Simulation summary

binary-encounter-Bethe (BEB) theory on Hartree-Fock orbitals with an ωB97M-V threshold predicts that gaseous SiH3O (name: siloxy radical) (remark: not checked against measurements) has a total ionisation cross section σ_ion for 12 eV electrons of 0.0270 Å², a total ionisation cross section σ_ion for 15 eV electrons of 0.356 Å², a total ionisation cross section σ_ion for 20 eV electrons of 1.48 Å², a total ionisation cross section σ_ion for 30 eV electrons of 3.31 Å², a total ionisation cross section σ_ion for 50 eV electrons of 4.78 Å² and a total ionisation cross section σ_ion for 70 eV electrons of 5.13 Å².
binary-encounter-Bethe (BEB) theory on Hartree-Fock orbitals with an ωB97M-V threshold predicts that gaseous hfac (name: the neutral radical of the hexafluoroacetylacetonato ligand) (remark: not checked against measurements) has a total ionisation cross section σ_ion for 12 eV electrons of 0.0513 Å², a total ionisation cross section σ_ion for 15 eV electrons of 0.334 Å², a total ionisation cross section σ_ion for 20 eV electrons of 1.42 Å², a total ionisation cross section σ_ion for 30 eV electrons of 5.57 Å², a total ionisation cross section σ_ion for 50 eV electrons of 10.9 Å² and a total ionisation cross section σ_ion for 70 eV electrons of 13.3 Å².
binary-encounter-Bethe (BEB) theory on Hartree-Fock orbitals with an ωB97M-V threshold predicts that gaseous GeCl3(NCO) (name: trichloro(isocyanato)germane) (remark: not checked against measurements) has a total ionisation cross section σ_ion for 12 eV electrons of 0.0309 Å², a total ionisation cross section σ_ion for 15 eV electrons of 0.950 Å², a total ionisation cross section σ_ion for 20 eV electrons of 4.11 Å², a total ionisation cross section σ_ion for 30 eV electrons of 9.08 Å², a total ionisation cross section σ_ion for 50 eV electrons of 13.5 Å² and a total ionisation cross section σ_ion for 70 eV electrons of 14.7 Å².
binary-encounter-Bethe (BEB) theory on Hartree-Fock orbitals with an ωB97M-V threshold gives gaseous YCl3(NH3) (name: amminetrichloroyttrium) (remark: not checked against measurements; Hartree-Fock's electronic state may differ from DFT's) a total ionisation cross section σ_ion for 12 eV electrons of 0.125 Å², a total ionisation cross section σ_ion for 15 eV electrons of 2.46 Å², a total ionisation cross section σ_ion for 20 eV electrons of 6.38 Å², a total ionisation cross section σ_ion for 30 eV electrons of 11.4 Å², a total ionisation cross section σ_ion for 50 eV electrons of 15.3 Å² and a total ionisation cross section σ_ion for 70 eV electrons of 16.1 Å².
binary-encounter-Bethe (BEB) theory on Hartree-Fock orbitals with an ωB97M-V threshold predicts that gaseous BMe2(OH) (name: hydroxydimethylborane) (remark: not checked against measurements) has a total ionisation cross section σ_ion for 12 eV electrons of 0.115 Å², a total ionisation cross section σ_ion for 15 eV electrons of 0.607 Å², a total ionisation cross section σ_ion for 20 eV electrons of 2.58 Å², a total ionisation cross section σ_ion for 30 eV electrons of 5.70 Å², a total ionisation cross section σ_ion for 50 eV electrons of 8.45 Å² and a total ionisation cross section σ_ion for 70 eV electrons of 9.16 Å².
binary-encounter-Bethe (BEB) theory on Hartree-Fock orbitals with an ωB97M-V threshold predicts that gaseous GeCl4(NMe3) (name: tetrachloro(trimethylamine)germanium) (remark: not checked against measurements) has a total ionisation cross section σ_ion for 12 eV electrons of 0.456 Å², a total ionisation cross section σ_ion for 15 eV electrons of 2.64 Å², a total ionisation cross section σ_ion for 20 eV electrons of 8.31 Å², a total ionisation cross section σ_ion for 30 eV electrons of 16.6 Å², a total ionisation cross section σ_ion for 50 eV electrons of 23.6 Å² and a total ionisation cross section σ_ion for 70 eV electrons of 25.0 Å².
binary-encounter-Bethe (BEB) theory on Hartree-Fock orbitals with an ωB97M-V threshold predicts that gaseous CHF=CF (name: 1,2-difluorovinyl radical) (remark: not checked against measurements) has a total ionisation cross section σ_ion for 12 eV electrons of 0.0965 Å², a total ionisation cross section σ_ion for 15 eV electrons of 0.390 Å², a total ionisation cross section σ_ion for 20 eV electrons of 0.972 Å², a total ionisation cross section σ_ion for 30 eV electrons of 2.54 Å², a total ionisation cross section σ_ion for 50 eV electrons of 4.34 Å² and a total ionisation cross section σ_ion for 70 eV electrons of 5.06 Å².
binary-encounter-Bethe (BEB) theory on Hartree-Fock orbitals with an ωB97M-V threshold gives gaseous [InBr3]2 (name: indium tribromide dimer) (remark: not checked against measurements) a total ionisation cross section σ_ion for 12 eV electrons of 0.858 Å², a total ionisation cross section σ_ion for 15 eV electrons of 5.20 Å², a total ionisation cross section σ_ion for 20 eV electrons of 12.7 Å², a total ionisation cross section σ_ion for 30 eV electrons of 21.3 Å², a total ionisation cross section σ_ion for 50 eV electrons of 27.8 Å² and a total ionisation cross section σ_ion for 70 eV electrons of 28.7 Å².
binary-encounter-Bethe (BEB) theory on Hartree-Fock orbitals with an ωB97M-V threshold gives gaseous SiF(OMe)3 (name: fluorotrimethoxysilane) (remark: not checked against measurements) a total ionisation cross section σ_ion for 12 eV electrons of 0.166 Å², a total ionisation cross section σ_ion for 15 eV electrons of 1.01 Å², a total ionisation cross section σ_ion for 20 eV electrons of 3.47 Å², a total ionisation cross section σ_ion for 30 eV electrons of 8.49 Å², a total ionisation cross section σ_ion for 50 eV electrons of 13.5 Å² and a total ionisation cross section σ_ion for 70 eV electrons of 15.1 Å².
binary-encounter-Bethe (BEB) theory on Hartree-Fock orbitals with an ωB97M-V threshold gives gaseous BHMe2 (name: dimethylborane) (remark: not checked against measurements) a total ionisation cross section σ_ion for 12 eV electrons of 0.0815 Å², a total ionisation cross section σ_ion for 15 eV electrons of 0.688 Å², a total ionisation cross section σ_ion for 20 eV electrons of 2.65 Å², a total ionisation cross section σ_ion for 30 eV electrons of 5.50 Å², a total ionisation cross section σ_ion for 50 eV electrons of 7.78 Å² and a total ionisation cross section σ_ion for 70 eV electrons of 8.23 Å².
binary-encounter-Bethe (BEB) theory on Hartree-Fock orbitals with an ωB97M-V threshold predicts that gaseous MoF5(NHMe) (name: pentafluoro(methylamido)molybdenum) (remark: not checked against measurements; Hartree-Fock's electronic state may differ from DFT's) has a total ionisation cross section σ_ion for 12 eV electrons of 0.0924 Å², a total ionisation cross section σ_ion for 15 eV electrons of 0.342 Å², a total ionisation cross section σ_ion for 20 eV electrons of 1.42 Å², a total ionisation cross section σ_ion for 30 eV electrons of 5.19 Å², a total ionisation cross section σ_ion for 50 eV electrons of 9.44 Å² and a total ionisation cross section σ_ion for 70 eV electrons of 11.3 Å².
binary-encounter-Bethe (BEB) theory on Hartree-Fock orbitals with an ωB97M-V threshold predicts that gaseous SiEtCl3 (name: trichloro(ethyl)silane) (remark: not checked against measurements) has a total ionisation cross section σ_ion for 12 eV electrons of 0.0964 Å², a total ionisation cross section σ_ion for 15 eV electrons of 1.37 Å², a total ionisation cross section σ_ion for 20 eV electrons of 5.31 Å², a total ionisation cross section σ_ion for 30 eV electrons of 11.0 Å², a total ionisation cross section σ_ion for 50 eV electrons of 15.7 Å² and a total ionisation cross section σ_ion for 70 eV electrons of 16.7 Å².